Within r2SCAN+D3(BJ), a two-dimensional crystal of ZrTiSe3Te [Pm] (3L) (remark: doubtful: differences from other cells or methods may come from unequal k-meshes, smearings or other settings) is found to have a DOS near EF (about ±0.2 eV) of 0.162 states/eV per atom.
The (001) surface of InGaBi2 [P42/nmc] (9.9 Å film) was studied in PW91 (remark: doubtful), where its DOS near EF (about ±0.2 eV) equals 0.363 states/eV per atom.